First-principles data

## a shorted capacitor of polar (Pca21) Hf0.5Zr0.5O2 (001) between Ta-ended TaN(111) electrodes, 6 cation planes thick, ordered alloy, rock-salt TaN strained to fit the film, abrupt single-domain model, polarization counted from cubic fluorite
r2SCAN+rVV10 results
remark: this method missed its lab check; the film is so thin that its interfaces distort its middle; an electrode reconstructed; includes any change in the interface's bonding
change in the electron barrier on polarization switching (pointing away from the electrode minus toward it): -0.59 eV
change in the electron barrier on polarization switching (pointing away from the electrode minus toward it, scaled to a thick film): -0.49 eV
effective screening length: -0.040 Å

## MFM capacitor at V = 0 (film: Pca21 Hf0.5Zr0.5O2 (001), both electrodes: Mo (110)), 8 cation planes thick, ordered alloy, bcc Mo strained to fit the film, abrupt single-domain model, polarization counted from cubic fluorite, with Ti in place of all the outermost cations at its top interface, at the bottom electrode
RPBE on r2SCAN+rVV10 geometries results
remark: the same calculation in r2SCAN+rVV10 missed its lab check; includes any change in the interface's bonding
change in the electron barrier on polarization switching (pointing away from the electrode minus toward it): 0.24 eV

## a shorted capacitor of wurtzite GaN (0001) between Ir(111) electrodes, 8 cation planes thick, fcc Ir strained to fit the film, abrupt single-domain model
LDA on r2SCAN+rVV10 geometries results
remark: the same calculation in r2SCAN+rVV10 missed its lab check; includes any change in the interface's bonding
change in the electron barrier on polarization switching (pointing away from the electrode minus toward it): -0.51 eV

## P4mm PbZr0.5Ti0.5O3(001) slab between two SrO-terminated SrMoO3(001) electrodes held at the same potential, 17 cation planes thick, ending in (Zr,Ti)O2, ordered alloy, cubic perovskite SrMoO3 strained to fit the film, abrupt single-domain model
TASK on r2SCAN+rVV10 geometries results
remark: the same calculation in r2SCAN+rVV10 missed its lab check; carriers spilled into the film in r2SCAN+rVV10, so barriers and fields reflect a pinned band edge, not the interface; includes any change in the interface's bonding
change in the electron barrier on polarization switching (pointing away from the electrode minus toward it): 2.17 eV

## a shorted capacitor of tetragonal (P4mm) KNbO3 (001) between VO2-ended SrVO3(001) electrodes, 17 cation planes thick, ending in KO, cubic perovskite SrVO3 strained to fit the film, abrupt single-domain model
PBEsol on r2SCAN+rVV10 geometries results
remark: the same calculation in r2SCAN+rVV10 missed its lab check; sensitive to the k-mesh; sensitive to spin; carriers spilled into the film in r2SCAN+rVV10, so barriers and fields reflect a pinned band edge, not the interface; includes any change in the interface's bonding
change in the electron barrier on polarization switching (pointing away from the electrode minus toward it): 0.18 eV

## ferroelectric t-PbZr0.5Ti0.5O3(001) (space group P4mm) between O-terminated RuO2(101) electrodes in short circuit, 11 cation planes thick, ending in PbO, ordered alloy, rutile RuO2 strained to fit the film, single domain
PBEsol on r2SCAN+rVV10 geometries results
remark: the same calculation in r2SCAN+rVV10 missed its lab check; the electrode is strained by up to 5.5%; an interface reacted; includes any change in the interface's bonding
change in the electron barrier on polarization switching (pointing away from the electrode minus toward it): 0.74 eV

## a shorted capacitor of wurtzite Al0.67Sc0.33N (0001) between Ti-ended TiN(111) electrodes, 8 cation planes thick, ordered alloy with zigzag chains of the rarer cation, rock-salt TiN strained to fit the film, abrupt single-domain model, with 2/3 N added for each outermost cation at its top interface, at the top electrode
PBEsol with a finer k-mesh on r2SCAN+rVV10 geometries results
remark: the same calculation in r2SCAN+rVV10 missed its lab check; the electrode is strained by up to 5.6%; an electrode reconstructed; includes any change in the interface's bonding
change in the electron barrier on polarization switching (pointing away from the electrode minus toward it): 0.15 eV

## a shorted capacitor of polar (Pca21) Hf0.5Zr0.5O2 (001) between Zr-ended ZrB2(0001) electrodes, 8 cation planes thick, ordered alloy, AlB2-type ZrB2 strained to fit the film, abrupt single-domain model, polarization counted from cubic fluorite
TASK on r2SCAN+rVV10 geometries results
remark: the same calculation in r2SCAN+rVV10 missed its lab check; includes any change in the interface's bonding
change in the electron barrier on polarization switching (pointing away from the electrode minus toward it): 0.50 eV